Calculated properties

[r2SCAN+D3(BJ)-ATM] wurtzite-derived BeSiN2, Ag substitutional on Si (Ag_Si), on 1 of 8 sublattice sites: total spin magnetic moment of the cell = 3 μB, largest local spin magnetic moment μ_spin = 0.530 μB